Computed values

zinc-blende GaAs (F-43m), Mg on Ga's site next to Se on As's site, charge 0, atom: As with 3 Ga at 2.42 to 2.43 Å and 1 Mg at 2.53 Å, 2.5 Å from the defect; r²SCAN; Bader charge of As (ground state): -0.94 e; change in the Bader charge of As (from the perfect crystal): -0.27 e